BaCaSn (No. 62) | HSE06 | lattice constant a: 8.893 Å | lattice constant b: 5.316 Å | lattice constant c: 9.737 Å | density: 4.273 g/cm³ | mean distance to the nearest neighbour: 3.380 Å | shortest distance between two atoms: 3.262 Å
Zr₂PdAl (No. 123) | OFR2 | density of states within about 0.2 eV of the Fermi level: 0.733 states/eV per atom
HfZrCS (P-3m1), neutral C vacancy (next to 6 Hf), 32-atom cell | r2SCAN | mean outward shift of the defect site's first shell of neighbours: 0.057 Å | largest shift of a host atom: 0.059 Å
Ti₄Al(100) surface (No. 74), 4.4 Å thick layer | r2SCAN | density of states within about 0.2 eV of the Fermi level: 2.021 states/eV per atom
tungsten dinitride(101̄1) surface (No. 181), 15.8 Å thick layer | HSE06 (remark: doubtful: it includes the strain energy of another functional's geometry) | surface energy: 1.68 J/m²
ZrSnS₂Se₂ (No. 8), neutral point defect S_Sn, 24-atom cell, μi = μi(pure element) | r2SCAN | formation energy: 2.65 eV
Fe₆Mn₂Co (No. 148) | PBEsol | longitudinal speed of sound in a polycrystal: 6.653 km/s | transverse speed of sound in a polycrystal: 3.590 km/s | elastic Debye temperature: 539.8 K
MnCo3B2 (Fmm2), (110) surface, 3.6 Å film | r2SCAN | mean distance to the nearest neighbour: 1.965 Å | distance between the film's outermost nuclei: 2.421 Å | shortest distance between two atoms: 1.786 Å